Simulation summary

We ran r²SCAN+U on VAsO4 (I41md) and found that its magnetic moment is 0.00 Bohr magnetons per atom.
When Pt2Pd3La (Imm2) is calculated with r2SCAN meta-GGA, the magnetic moment is 0.00 Bohr magnetons per atom.
When TiGdC2 (R-3m) is calculated with DFT (PBE), the magnetic moment is 0.00 Bohr magnetons per atom.
When VBaO3 (Pm-3m) is calculated with r²SCAN+U, the magnetic moment is 0.20 Bohr magnetons per atom.
When ThAl2CaO6 (R32) is calculated with HSE06 hybrid DFT, the magnetic moment is 0.00 Bohr magnetons per atom.
We ran DFT (PBE) on magnesium aluminate spinel and found that its magnetic moment is 0.00 Bohr magnetons per atom.
We ran r²SCAN+rVV10 on M-type lutetium tantalate and found that its magnetic moment is 0.00 Bohr magnetons per atom.
We ran DFT (PBE) on NbLuCS (R3m) and found that its magnetic moment is 0.00 Bohr magnetons per atom.
We ran r²SCAN+rVV10 on InCs2AsI6 (Fm-3m) and found that its magnetic moment is 0.00 Bohr magnetons per atom.
When Cr2Fe4Ba2O11 (C2) is calculated with r²SCAN+U, the magnetic moment is 0.00 Bohr magnetons per atom.
When Ga4Ta5U (P4/m) is calculated with r2SCAN meta-GGA, the magnetic moment is 0.00 Bohr magnetons per atom.
We ran DFT (PBEsol) on SnPb2F6 (P21) and found that its magnetic moment is 0.00 Bohr magnetons per atom.
We ran r²SCAN+D4 on IrSe2Br (Pca21) and found that its magnetic moment is 0.00 Bohr magnetons per atom.
When Sr2RaI6 (P31m) is calculated with r²SCAN+rVV10, the magnetic moment is 0.00 Bohr magnetons per atom.
When Al3Co5Zr3 (P3m1) is calculated with DFT (PBE), the magnetic moment is 0.00 Bohr magnetons per atom.
When Li2FeO4 (Pmn21) is calculated with r²SCAN+U, the magnetic moment is 0.29 Bohr magnetons per atom.